calcium aluminum telluride (CaAl2Te4) in P4/nbm, -1% biaxial strain in the (001) plane by DFT (LDA) => calculated Eg (direct) 1.349 eV
B2PSb in R3m, +3% biaxial strain in the (0001) plane by DFT (r2SCAN) => calculated Eg (direct) 1.206 eV
BeAg2GeTe3Se in P1, -1.5% biaxial strain in the (001) plane by PBEsol+D3 => calculated Eg (direct) 0.429 eV
Ge5Si3 in Cm, +1% biaxial strain in the (010) plane by hybrid DFT (HSE06) => calculated Eg (direct) 1.246 eV, elastic strain energy 2.582 meV per atom, half-trace of the in-plane stress tensor (compression negative) 1.874 GPa
tungstenite (tungsten disulfide) in P63/mmc, +3% uniaxial strain along [11-20] by rev-vdW-DF2 => calculated Eg (direct) 1.635 eV; vs expt.: unstrained WS2 (P63/mmc): smallest direct gap = 2.0 eV (300 K, A exciton transition energy, exciton binding not added)
InAl3Sb2As2 in Cm, -1.6% biaxial strain in the (010) plane by r²SCANh => calculated Eg (direct) 0.849 eV
Ag2Sc2S3Se in C2, +2% biaxial strain in the (001) plane by hybrid DFT (HSE06) => calculated Eg (direct) 3.054 eV
W4S5Se3 in P3m1 by GFN1-xTB (tight binding) (remark: doubtful: it relaxed to a cell whose proportions differ from the given one's by over 8%) => calculated Eg (direct) 0.837 eV
magnesium cadmium telluride (MgCdTe2) in P-4m2, -1.5% biaxial strain in the (001) plane by PBEsol0 => calculated Eg (direct) 2.844 eV
tetragonal zirconium oxysulfide in P4/nmm by hybrid DFT (HSE06) => calculated Eg (direct) 1.616 eV
SrGeS2 in Pm by hybrid DFT (HSE06) => calculated Eg (direct) 1.377 eV
copper gallium aluminum selenide (Cu2GaAlSe4) in I-4 by DD-r²SCANH => calculated Eg (direct) 1.823 eV
Be2Sn2P3Sb in C2, on the lattice of Be2Sn2P3As by DFT (r2SCAN) => calculated Eg (direct) 0.662 eV
GeSiCSn in Cc, at 5 GPa by B3PW91 => calculated Eg (direct) 0.905 eV
tungsten dinitride in Fd-3m, +3.6% biaxial strain in the (001) plane, other dimensions held by DFT (PBEsol) => calculated Eg (direct) 0.504 eV
AgGa3As2S2 in P-4m2, on the lattice of AgGa3As2Se2 by hybrid DFT (HSE06) => calculated Eg (direct) 0.921 eV